r2SCAN gives Li2ThGeSe2S2 in No. 10 (remark: doubtful: the cell and its end members may not have kept one structure) an E_mix (ref. Li2ThGeSe4 and Li2ThGeS4, both P2/m) of 27.63 meV atom⁻¹.